Computed values

According to r2SCAN and r2SCAN+rVV10, monoclinic Tl₄GeS₄ in Cc has a largest linear electro-optic coefficient of 12.6 pm/V, a maximum electro-optic figure of merit n³r of 268 pm/V and a largest electro-optic n³r normalised to the permittivity along the field of 7.97 pm/V. According to r2SCAN and r2SCAN+rVV10, cubic NbAg₃Te₄ in P4̄3m has a largest linear electro-optic coefficient of 0.50 pm/V, a maximum electro-optic figure of merit n³r of 9.62 pm/V, a largest electro-optic n³r normalised to the permittivity along the field of 1.24 pm/V and an index of refraction of 2.686. According to r2SCAN meta-GGA, cubic Al₃Li₄Ge₃O₁₂Cl in P4̄3n has a largest linear electro-optic coefficient of 0.57 pm/V, a maximum electro-optic figure of merit n³r of 2.27 pm/V, a largest electro-optic n³r normalised to the permittivity along the field of 0.42 pm/V and an index of refraction of 1.583. At the r2SCAN meta-GGA level, tetragonal ordered Ga₀.₅Al₀.₅P in P4̄m2 shows a largest linear electro-optic coefficient of 1.30 pm/V, a maximum electro-optic figure of merit n³r of 31.4 pm/V and a largest electro-optic n³r normalised to the permittivity along the field of 3.00 pm/V.